Computed values

formula, space group, method, remark, result
Gd4Ag15In5, R3m, r²SCAN, the magnetic order is undecided, net moment 1.2 μB per atom
monosilane (SiH4), C2/c, r2SCAN+D3, -, energy of formation 0.0 eV per atom
Ag2TlSiTe4, I-42m, r²SCAN, -, volume 31 Å³ per atom
AlSc3, Pm-3m, GGA-PBE, -, density 3.10 g/cm³; energy above competing phases 20 meV/atom; cohesive energy 4.20 eV/atom; states at Fermi level 1.41 per eV per atom